{"compound": "Ca4NiO6", "space_group": "R-3c", "system": "Li(Ca), Wyckoff position 6a (0, 0, 0.25)", "method": "HSE", "E(+1/-1) - E_VBM [eV]": 0.83, "E_CBM - E(+1/-1) [eV]": 2.21}
{"compound": "MgNi2Sn(111) slab", "space_group": "Fm-3m", "system": "terminated by a half-occupied layer of Mg over Ni", "method": "r²SCAN", "E_surf [J/m²]": 1.46}
{"compound": "ordered Ga0.25Al0.75N", "space_group": "Pmn21", "system": "v(N), 4b site (0.24, 0.66, 0.38), under growth conditions most favorable to the defect", "method": "r2SCAN with HSE06 band edges", "charge-state +3 formation energy (EF at the VB maximum) [eV]": -1.13, "charge-state +2 formation energy (EF at the VB maximum) [eV]": -0.40, "charge-state +1 formation energy (EF at the VB maximum) [eV]": 0.48, "charge-state 0 formation energy (EF at the VB maximum) [eV]": 4.38, "charge-state -1 formation energy (EF at the VB maximum) [eV]": 8.84, "charge-state -2 formation energy (EF at the VB maximum) [eV]": 13.93}
{"compound": "NaMnF4(010) slab", "space_group": "P21/c", "system": "terminated by F over F", "method": "r2SCAN+U", "E_surf [J/m²]": 0.58}